Calculated properties

HISS predicts that HfAgSi2 (P4/nmm) has a bulk modulus B of 133 GPa.
r2SCAN+D3(BJ) predicts that CH7Ga3O (P-1) (-1.2% biaxial strain in the (010) plane) (remark: doubtful) has a hole effective mass m_h* harmonically averaged over directions of 1.049 m0.
r2SCAN meta-GGA predicts that trigonal Sr3RuFe2O9 (P-3m1) (ε_biax = -0.5% in the (11-20) plane) has a relative change in the (11-20) interplanar spacing of 0.291 %.
DFT (PBEsol) predicts that MoPtCo6 (P4/mmm) has a V/N of 11.4 Å^3/atom.